First-principles data

| Formula | Symmetry | Method | Remark | Result |
|---|---|---|---|---|
| RuNaO3 | P21/m | r2SCAN meta-GGA | doubtful: two programs disagree under PBEsol | spin polarisation near the Fermi level 99.98 % |
| NiCo3Rh8Mo4 | Cm | vdW-DF-C09 | doubtful: the run may have ended in a false, metastable or unconverged electronic or spin state | spin polarisation near the Fermi level -0.70 %; largest spin moment on one atom 0.184 μB |
| Fe4Co | C2/m | DFT (PBEsol) | - | spin polarisation near the Fermi level 14.87 %; largest spin moment on one atom 2.392 μB |
| Co6UGe6 | P6/mmm | DFT (PBEsol) | - | spin polarisation near the Fermi level 29.11 %; largest spin moment on one atom 1.544 μB |